{"formula": "β-Si3N4(0001) (6.0 NH2/nm², 6.0 NH/nm²)", "case": "C atom (in C5HF6O2, which has no bond to the surface; bonded to H and 2 C) of reacted hexafluoroacetylacetone (enol) (split into C5HF6O2 (with no bond to the surface) and H (on N)), adsorbate coverage of 0.67 per nm²", "xc": "r²SCAN ΔSCF on r²SCAN+rVV10 geometries", "remark": "its lab check passed, but had no case like this; other products may be lower", "core-level C 1s binding energy (from the vacuum level of the adsorbate-free surface, calibrated to one measured line) [eV]": 288.23}
{"formula": "wurtzite GaN", "case": "nickel at the gallium position (NiGa), charge 0, spin 3/2, about C3v symmetry, nucleus: Ga with 4 N at 1.94 to 1.95 Å, 3.18 Å from the atom with the most spin, mean of 6 alike", "xc": "HSE06", "remark": "the isotropic part lacks core polarization", "principal ⁶⁹Ga hyperfine value (smallest in size) [MHz]": -0.85, "principal ⁶⁹Ga hyperfine value (middle in size) [MHz]": -2.87, "principal ⁶⁹Ga hyperfine value (largest in size) [MHz]": -4.00}
{"formula": "amorphous InGaZnO4 with 6.9 OH per nm²", "case": "Si atom (in C2H6Si; bonded to 2 C, and to 2 O of the surface) of the adsorbed product of the step O-H* + O-SiMe2(NMe2)* → (O)2SiMe2* + HNMe2 (earlier: SiMe2(NMe2)2 binds at O-H and loses NMe2 as HNMe2), coverage 0.86 per nm²", "xc": "HSE06 ΔSCF on r²SCAN+rVV10 geometries", "remark": "its lab check passed, but had no case like this; one small patch, and a learned potential made the glass; the surface is metastable, as it has a lower form; the product may have lower forms", "core-level Si 2p3/2 binding energy (from the vacuum level of the adsorbate-free surface, calibrated to one measured line) [eV]": 105.61}
{"formula": "V_O in a-In-Ga-O (In:Ga = 3:1)", "case": "averaged across samples, E_F at the CBM, relative to half the O2 energy", "xc": "HISS", "remark": "a learned potential made the glass; not checked against measurements", "lowest formation energy plus long-range migration barrier (charge +2) [eV]": 3.82}
{"formula": "reaction Ni(PF3)4(g) + SiHCl3(g) + H2(g) → NiSi(s) + 4 PF3(g) + 3 HCl(g)", "xc": "ωB97M-V with measured sublimation enthalpies and rev-vdW-DF2's formation energy of the solid", "remark": "this method missed its lab check", "reaction enthalpy at 298 K [eV]": 2.28}
{"formula": "polar o-HfO2 with 6.25% of the cations replaced by Ce", "case": "Hf30Ce2O64 SQS (one configuration), (111) film strained biaxially by 0%, collective polarization reversal with role reversal of polar and spacer layers", "xc": "GGA-PBEsol", "remark": "not checked against measurements", "energy of the reversed state relative to the start, with the dopants left in place [meV per formula unit]": 0.0, "spontaneous polarization (half the charge switched along c) [μC/cm²]": 51.6}
{"formula": "electron-attachment-induced cleavage of vapor-phase PdO(OH) into neutral Pd(OH) and the atomic oxygen anion", "xc": "PBE0-D3(BJ)//ωB97X-D3(BJ)", "remark": "not checked against measurements", "thermochemical threshold energy at 0 K [eV]": 1.47}
{"formula": "CHNH(ads) → HCN(ads) + H(ads) on the Cu(111) surface", "xc": "optB88-vdW//rev-vdW-DF2", "remark": "the same calculation in rev-vdW-DF2 missed its lab check", "activation barrier from the adsorbed reactant [eV]": 1.38}